Computed values

| formula | symmetry | case | method | result |
|---|---|---|---|---|
| InKCl4 | I4_1/a | - | DFT (PBEsol) | elastic constant C44 5.24 GPa; highest Γ-point phonon frequency of the simulation cell 311.2 cm⁻¹; Poisson's ratio from the Hill-averaged bulk and shear moduli 0.311; polycrystalline longitudinal sound velocity 2.685 km/s; polycrystalline transverse sound velocity 1.406 km/s; θD^el 151.4 K |
| Hf4SiP | I422 | - | r2SCAN meta-GGA | formation energy -0.9 eV per atom |
| MgCaBaTe3 | Cmcm | - | vdW-DF3-opt2 | formation energy -1.5 eV per atom |
| ZrNbAl4 | F-43m | +1% biaxial strain in the (001) plane, other dimensions held | HSE06 hybrid DFT | density of states N(E) averaged over approximately EF ± 0.2 eV 0.356 states/eV per atom; strain-induced change in total energy 3.408 meV atom⁻¹; average in-plane stress (σxx + σyy)/2 (tensile > 0) 3.237 GPa |
| AlCu2Pt | F-43m | - | r2SCAN meta-GGA | density of states N(E) averaged over approximately EF ± 0.2 eV 0.303 states/eV per atom; ⟨vF⟩ 10.63 10⁵ m/s |
| AgCd2InS4 | I-42m | - | r2SCAN meta-GGA | cell parameter a 5.893 angstrom; c 11.52 angstrom; crystal density 4.779 g/cm^3; mean nearest-neighbour distance 2.505 angstrom; shortest Cd nearest-neighbour distance 2.546 angstrom; maximum first-shell bond length around cadmium 2.546 angstrom |
| Mg4RbSb3 | P4/mmm | P = 2 GPa | HSE06 hybrid DFT | atomic volume 29 Å3/atom |
| Cu4InLi | F-43m | - | BEEF-vdW | density of states N(E) averaged over approximately EF ± 0.2 eV 0.396 states/eV per atom |